DFT results

According to DFT (PBEsol), a neutral missing cerium atom (V_Ce) in CePd2Ge2 (space group I4/mmm) (25-atom cell) has a mean outward shift of the defect site's first shell of neighbours of 0.004 Å and a largest shift of a host atom of 0.029 Å. At the vdW-DF-C09 level, nickel substituting for platinum (Ni_Pt) (next to 1 Al, 2 Ge, 4 Pt and 4 Sc) in Sc2Pt4AlGe (space group Amm2) (1 in 12) shows a density of states within about 0.4 eV of the Fermi level of 0.339 states/eV per atom. According to DFT (r2SCAN), Cs2SnCl4I2 (space group I4/mmm) has a calculated band gap of 1.7 eV. At the v2-sregTM level, antimony substituting for sulfur (Sb_S) (site 5 of 6) in anorpiment (As2S3) (1 in 24) shows a net spin moment of the cell of 1.012 μB and a largest spin moment on one atom of 0.325 μB.